At the r2SCAN+rVV10 level, aniline adsorbed on bare (111) face of platinum (lateral cell area: 1.07 nm²) (remark: its electronic state is in doubt) shows a nearest-neighbor distance from the molecule's C to surface Pt of 2.14 Å, an adsorption-induced strain of the molecule's most stretched C–C bond of 7 % and a q$_{Bader}$ of the adsorbed molecule of 0.30 e.